GGA-PBEsol run on zinc-blende CdTe (#216), +0.5% biaxial strain in the (001) plane finished: energy relative to the unstrained cell = 0.131 meV/atom, mean in-plane stress, positive in tension = 0.200 GPa
r²SCAN run on gamma-TiAl, +1.5% biaxial strain in the (001) plane (remark: doubtful) finished: energy relative to the unstrained cell = 4.239 meV/atom
PET-OMat-S (machine-learned potential) run on α-Sn, +2% uniaxial strain along [111], other dimensions held finished: energy relative to the unstrained cell = 2.757 meV/atom, uniaxial stress, positive in tension = 1.211 GPa
MACE-MPA-0 (machine-learned potential) run on NaTl-type LiGa, -3% biaxial strain in the (001) plane, other dimensions held finished: energy relative to the unstrained cell = 8.281 meV/atom, mean in-plane stress, positive in tension = -3.149 GPa
MEAM (force field) run on osbornite (TiN), +2.4% uniaxial strain along [111] finished: energy relative to the unstrained cell = 7.696 meV/atom, uniaxial stress, positive in tension = 10.73 GPa
rev-vdW-DF2 run on BN (#187), -4.5% biaxial strain in the (0001) plane, other dimensions held finished: energy relative to the unstrained cell = 137.4 meV/atom, mean in-plane stress, positive in tension = -60.78 GPa
rigid-ion Morse (force field) run on Ruddlesden-Popper Sr2TiO4 (I4/mmm), -3% biaxial strain in the (001) plane, other dimensions held finished: energy relative to the unstrained cell = 23.19 meV/atom, mean in-plane stress, positive in tension = -9.815 GPa
GGA-PBEsol run on SrMg2Sb2 (#164), +2% biaxial strain in the (0001) plane finished: energy relative to the unstrained cell = 6.343 meV/atom, mean in-plane stress, positive in tension = 1.673 GPa
r2SCAN+rVV10 run on hexagonal graphite (C), +2.4% biaxial strain in the (0001) plane, other dimensions held finished: energy relative to the unstrained cell = 37.68 meV/atom, mean in-plane stress, positive in tension = 27.65 GPa
bond-order (force field) run on zinc-blende GaAs (#216), +3% biaxial strain in the (111) plane, other dimensions held finished: energy relative to the unstrained cell = 21.91 meV/atom, mean in-plane stress, positive in tension = 4.845 GPa
GGA-PBE run on SnSi3 (P-4m2), +1.5% biaxial strain in the (001) plane, other dimensions held finished: energy relative to the unstrained cell = 5.101 meV/atom, mean in-plane stress, positive in tension = 2.295 GPa
RPBE run on GaAlN2 (#156), +2.4% biaxial strain in the (0001) plane, other dimensions held finished: energy relative to the unstrained cell = 16.91 meV/atom, mean in-plane stress, positive in tension = 9.603 GPa